According to r²SCAN, NbPd9Al2 [P4/mmm, no. 123] has an average volume of niobium atoms by Bader partitioning of 12.5 Å³, an average volume of palladium atoms by Bader partitioning of 16.6 Å³ and an average volume of aluminum atoms by Bader partitioning of 7.8 Å³. At the r²SCAN+rVV10 level, K3Sr2USe6 [C2/m] shows an average volume of potassium atoms by Bader partitioning of 22.0 Å³, an average volume of strontium atoms by Bader partitioning of 19.5 Å³, an average volume of uranium atoms by Bader partitioning of 19.9 Å³ and an average volume of selenium atoms by Bader partitioning of 41.2 Å³. According to r²SCAN+rVV10, Cd3(CO3)(SeO3)(OH)2 [Pnma, no. 62] has an average volume of cadmium atoms by Bader partitioning of 14.3 Å³, an average volume of hydrogen atoms by Bader partitioning of 2.8 Å³, an average volume of carbon atoms by Bader partitioning of 2.8 Å³, an average volume of selenium atoms by Bader partitioning of 14.4 Å³ and an average volume of oxygen atoms by Bader partitioning of 13.7 Å³. At the r²SCAN level, CaPb3 [Pm-3m, no. 221] shows an average volume of calcium atoms by Bader partitioning of 15.7 Å³ and an average volume of lead atoms by Bader partitioning of 34.3 Å³. At the r²SCAN level, Pd4CuAl5 [P4/mmm] shows an average volume of palladium atoms by Bader partitioning of 21.9 Å³, an average volume of copper atoms by Bader partitioning of 17.4 Å³ and an average volume of aluminum atoms by Bader partitioning of 7.0 Å³. At the r²SCAN level, SrAg6Au6 [Immm] shows an average volume of strontium atoms by Bader partitioning of 19.0 Å³, an average volume of silver atoms by Bader partitioning of 18.4 Å³ and an average volume of gold atoms by Bader partitioning of 20.5 Å³. According to r²SCAN, Ti4C2P [Cmcm, no. 63] has an average volume of titanium atoms by Bader partitioning of 9.6 Å³, an average volume of carbon atoms by Bader partitioning of 13.5 Å³ and an average volume of phosphorus atoms by Bader partitioning of 21.2 Å³. According to r²SCAN, Ba3Pd4Ag2 [C2/m, no. 12] has an average volume of barium atoms by Bader partitioning of 27.1 Å³, an average volume of palladium atoms by Bader partitioning of 27.4 Å³ and an average volume of silver atoms by Bader partitioning of 26.2 Å³. According to r²SCAN, AuRhSnS3 [Cmcm, no. 63] has an average volume of gold atoms by Bader partitioning of 26.8 Å³, an average volume of rhodium atoms by Bader partitioning of 14.2 Å³, an average volume of tin atoms by Bader partitioning of 18.5 Å³ and an average volume of sulfur atoms by Bader partitioning of 21.0 Å³. According to r²SCAN+rVV10, SrCa2PbBr8 [P2/m, no. 10] has an average volume of strontium atoms by Bader partitioning of 19.4 Å³, an average volume of calcium atoms by Bader partitioning of 14.0 Å³, an average volume of lead atoms by Bader partitioning of 25.1 Å³ and an average volume of bromine atoms by Bader partitioning of 41.9 Å³. At the r²SCAN level, La4Pt6O19 [I23, no. 197] shows an average volume of lanthanum atoms by Bader partitioning of 18.5 Å³, an average volume of platinum atoms by Bader partitioning of 11.7 Å³ and an average volume of oxygen atoms by Bader partitioning of 12.0 Å³. According to r²SCAN, Y6InP2S3 [C2/m, no. 12] has an average volume of yttrium atoms by Bader partitioning of 15.7 Å³, an average volume of indium atoms by Bader partitioning of 36.6 Å³, an average volume of phosphorus atoms by Bader partitioning of 30.8 Å³ and an average volume of sulfur atoms by Bader partitioning of 28.7 Å³. At the r²SCAN+rVV10 level, C14H9MnO7 [P-1, no. 2] shows an average volume of manganese atoms by Bader partitioning of 8.1 Å³, an average volume of hydrogen atoms by Bader partitioning of 6.5 Å³, an average volume of carbon atoms by Bader partitioning of 9.8 Å³ and an average volume of oxygen atoms by Bader partitioning of 18.4 Å³. At the r²SCAN level, BaPtGe [P213, no. 198] shows an average volume of barium atoms by Bader partitioning of 27.4 Å³, an average volume of platinum atoms by Bader partitioning of 29.2 Å³ and an average volume of germanium atoms by Bader partitioning of 21.7 Å³. At the r²SCAN level, Sr2CoScAsO3 [P4/nmm, no. 129] shows an average volume of strontium atoms by Bader partitioning of 17.2 Å³, an average volume of cobalt atoms by Bader partitioning of 13.5 Å³, an average volume of scandium atoms by Bader partitioning of 8.6 Å³, an average volume of arsenic atoms by Bader partitioning of 24.2 Å³ and an average volume of oxygen atoms by Bader partitioning of 15.4 Å³. At the r²SCAN level, Cu3SiSe2S2 [C2, no. 5] shows an average volume of copper atoms by Bader partitioning of 13.9 Å³, an average volume of silicon atoms by Bader partitioning of 7.8 Å³, an average volume of selenium atoms by Bader partitioning of 27.1 Å³ and an average volume of sulfur atoms by Bader partitioning of 23.8 Å³. At the r²SCAN+U level, Fe3Sb(PO4)4 [Pm, no. 6] shows an average volume of iron atoms by Bader partitioning of 8.8 Å³, an average volume of antimony atoms by Bader partitioning of 12.6 Å³, an average volume of phosphorus atoms by Bader partitioning of 2.8 Å³ and an average volume of oxygen atoms by Bader partitioning of 15.0 Å³. According to r²SCAN, CeCd2 [P6/mmm] has an average volume of cerium atoms by Bader partitioning of 24.0 Å³ and an average volume of cadmium atoms by Bader partitioning of 26.3 Å³. According to r²SCAN, CaPt2B2C [I4/mmm] has an average volume of calcium atoms by Bader partitioning of 12.4 Å³, an average volume of platinum atoms by Bader partitioning of 19.0 Å³, an average volume of boron atoms by Bader partitioning of 5.0 Å³ and an average volume of carbon atoms by Bader partitioning of 17.2 Å³. According to r²SCAN, Zr6AuAl [P4/mmm, no. 123] has an average volume of zirconium atoms by Bader partitioning of 18.9 Å³, an average volume of gold atoms by Bader partitioning of 29.6 Å³ and an average volume of aluminum atoms by Bader partitioning of 24.2 Å³. According to r²SCAN, Sc4Co2Ir [R-3m] has an average volume of scandium atoms by Bader partitioning of 12.0 Å³, an average volume of cobalt atoms by Bader partitioning of 25.0 Å³ and an average volume of iridium atoms by Bader partitioning of 25.8 Å³. At the r²SCAN level, Ta6Mo5Au [Immm, no. 71] shows an average volume of tantalum atoms by Bader partitioning of 15.2 Å³, an average volume of molybdenum atoms by Bader partitioning of 17.7 Å³ and an average volume of gold atoms by Bader partitioning of 21.6 Å³. At the r²SCAN+rVV10 level, C19H15BrO3 [P-1] shows an average volume of carbon atoms by Bader partitioning of 10.2 Å³, an average volume of hydrogen atoms by Bader partitioning of 6.3 Å³, an average volume of oxygen atoms by Bader partitioning of 16.5 Å³ and an average volume of bromine atoms by Bader partitioning of 34.3 Å³. At the r²SCAN+rVV10 level, WMoTe2Se2 [P3m1, no. 156] shows an average volume of tungsten atoms by Bader partitioning of 15.5 Å³, an average volume of molybdenum atoms by Bader partitioning of 15.0 Å³, an average volume of tellurium atoms by Bader partitioning of 28.8 Å³ and an average volume of selenium atoms by Bader partitioning of 25.2 Å³.